DFT results

According to r2SCAN-D4/SMD//B3LYP-D4, the aqueous cleavage of the Si-C bond of Si(CH3)(OH)2-CH3 (a cluster model of a low-k organosilicate) by HF (3 further explicit waters, etchant at 1 mol/L, dissociative path) (remark: this method missed its lab check) has a Gibbs energy barrier at 25 °C (largest rise from the reactants or any minimum reached first) of 145.9 kJ/mol and a log10 of the Eyring rate per bond in s⁻¹ (25 °C, 1 mol/L of etchant) of -12.8.
According to r2SCAN-D4//rev-vdW-DF2, gaseous Mg2(C9H20NSi)4 in the saturated vapor over solid Mg2(C9H20NSi)4 (C9H20NSi has SMILES C[Si](C)(C)[N-]C1CCCCC1) (molecular crystal, space group P-1, 1 formula unit per primitive cell) (remark: the same calculation in rev-vdW-DF2 missed its lab check on differences between like compounds; melting and decomposition are ignored; this method overstates metal-organics' vapor pressures, on average over tenfold; a very soft mode may overstate the entropy and pressure) has a mole fraction (at the temperature where the vapor pressure is 1 Torr) of 0.32.
At the DFT-r2SCAN level, a Ga atom (bonded to 4 O; 3.08 Å from the defect) at an O vacancy with one H 2.3 Å away (charge -1; as H on metal; the missing O was bonded to 1 Ga and 3 Zn; the metals nearest to the vacant site are Ga at 1.5 Å, Zn at 1.7 Å, Zn at 1.7 Å, Zn at 2.6 Å and In at 3.4 Å) in amorphous InGaZnO_x (In/Ga/Zn molar ratio 1/3/6) (remark: such values missed their lab check; a learned potential made the glass; metals trap two of the electrons, and in HSE06 such forms are almost never as stable as charge +1) shows a quadrupole coupling C_Q of ⁷¹Ga of -16.2 MHz and a field-gradient asymmetry η of 0.76.
At the HSE06 on r2SCAN geometries level, an O atom (bonded to 2 In and 1 Ga; 3.54 Å from the defect) at interstitial H (charge +1; as a hydroxyl; nearest metals Zn at 2.4 Å, In at 2.5 Å, Zn at 2.7 Å, In at 2.7 Å and Ga at 3.0 Å) in amorphous In-Ga-Zn oxide (In:Ga:Zn = 2:1:3) (remark: such values missed their lab check; a learned potential made the glass; includes a lasting rearrangement of the glass) shows a quadrupole coupling C_Q of ¹⁷O of 5.56 MHz.
At the r2SCAN+rVV10 level, CO on (1×1)-H/Co(0001), H at fcc sites (coverage 1.19 per nm², intact) shows a net Bader charge on the adsorbate of -0.40 e, a work function change on adsorption of 0.38 eV and a magnitude of the adsorbate's Hirshfeld spin moment of 0.09 μB.
At the r2SCAN ΔSCF level, a Si atom (bonded to 2 O at 1.66 to 1.76 Å, 1 N at 1.93 Å and 1 Ti at 2.56 Å; 2.9 Å from the defect's centre; 2.0 Å into the amorphous SiO2 from the electrode's outer plane) at H on O's site (2.0 Å into the amorphous SiO2 from the electrode's outer plane) in a stack of amorphous SiO2 between TiN(001) electrodes with 1.7 more O per nm² (remark: atoms' shifts narrowly missed their lab check; one small model of the interface; the shift's zero is unsure by a few tenths of an eV; the frozen core made Si's shifts 12% too large in test molecules) shows a core-level Si 2p binding-energy shift (relative to the mean line 3 to 5.5 Å from the metal in the amorphous SiO2 without the defect) of -2.15 eV.
At the BEEF-vdW on rev-vdW-DF2 geometries level, an ordered monolayer of the alcohol C8H18O (R-OH → RO* + ½ H2, R = octyl) on bare Ni(111) (4.81 molecules per nm², 1 per cell) (remark: this kind of calculation missed its lab check; such changes were mostly too negative) shows a change in work function on coating of -1.99 eV.
According to r2SCAN+rVV10, the band of the antisymmetric deformation of CH3 bonded to N (mixed with the umbrella of CH3 bonded to N; 12 modes per cell) at the reacting site after the step O-H* + Hf(NMe2)4 → O-Hf(NMe2)3* + HNMe2 on 4H-SiC(0001) surface with each topmost Si atom terminated by one OH group (1.0 nm² cell) (remark: an idealized termination; the product may have lower forms) has a harmonic wavenumber (intensity-weighted mean) of 1493 cm-1 and a harmonic wavenumber with D in place of H of 1073 cm-1.
According to DFT-r2SCAN, the recoil ejection of Br from the surface of initially clean Si(100)-p(2×2) (asymmetric dimers) with 13.5 Br/nm² added (kick along the outward normal to the Br atom, which has 1 Br-Si bond to the surface and is outermost, 1.18 nm² cell at 0 K) (remark: Bader's method divides the host's own bonds unreliably) has a mean Bader charge of the Si bonded to it (before the kick) of 1.90 e.
At the rev-vdW-DF2 level, the band of the Si-O stretch of OH bonded to Hf and Si (one mode per cell) at the reacting site before the step O-H* + O-HfBr3* → (O)2HfBr2* + HBr (earlier: HfBr4 binds at O-H and loses Br as HBr) on a-SiO2 surface at a coverage of 4.1 OH/nm² (1.5 nm² cell) (remark: one small patch, and a learned potential made the glass) shows a mean length of the stretching bonds of 1.688 Å.
At the r2SCAN with HSE06 band edges level, Ni on Zr's site in Pb2ZrTiO6 [R3m] (remark: such peaks were too low in GaN; this method missed its lab check on levels) shows an emission peak if radiative (electron capture at charge 0) of 1.65 eV.
At the rev-vdW-DF2//r2SCAN+rVV10 level, the reaction PH2C(CH3)3(g) → PHC(CH3)3* + H* (dissociative adsorption) at the two atoms of one dimer (bare Ge and bare Ge) on clean Ge(001) 2×1 (2.56 nm² cell) (remark: not checked against measurements) shows an adsorption energy before reaction (negative if bound) of -1.24 eV and a reaction energy (from the separated reactants to the product) of -1.34 eV.
At the rev-vdW-DF2 level, ethanoic acid adsorbed on the clean (100) face of TaC (coverage 0.78 per nm², intact) (remark: the same calculation in r2SCAN+rVV10 missed its lab check) shows an adsorption energy (negative if bound) of -1.12 eV.
According to DFT-HSE06, a pair made of a Si-on-N antisite defect and a B dopant on a Si site in beta-Si3N4 (on the N site with 3 Si neighbours at a mean 1.74 Å, net spin 1 μB at charge -1 and 0 μB at charge -2, in a metastable form at charge -1) (remark: one charge is never the lowest (negative U); the same atoms are lower as another defect) has a mass-weighted displacement ΔQ between the charge states (-1/-2) of 2.71 amu^½ Å and a largest displacement of an atom between the charge states (-1/-2) of 0.44 Å.
At the optB88-vdW//rev-vdW-DF2 level, Al(C2H5)Cl2 adsorbed on Al/Cu-terminated η2-CuAl(001) (axes b < c < a) (remark: the same calculation in rev-vdW-DF2 missed its lab check on binding energies) shows a harmonic free energy of adsorption at 10 Pa (200 °C) of -0.85 eV, a harmonic free energy of adsorption at 10 Pa (300 °C) of -0.57 eV and a harmonic free energy of adsorption at 10 Pa (400 °C) of -0.30 eV.
According to DFT-PBEsol, polar orthorhombic (Pca21) HfO2 with Y on 12.5% of the cation sites and compensating vacancies on 3.12% of the O sites ((111) film at -2% biaxial strain, one quasi-random Hf28Y4O62 cell, single domain, axis 1 the long one and 3 along the polarization as counted from fluorite) (remark: not checked against measurements) has a piezoelectric constant e33 of -1.01 C/m², a piezoelectric constant e31 of -0.33 C/m², a piezoelectric constant e32 of -0.98 C/m², a piezoelectric constant e15 of 0.16 C/m² and a piezoelectric constant e24 of 0.70 C/m².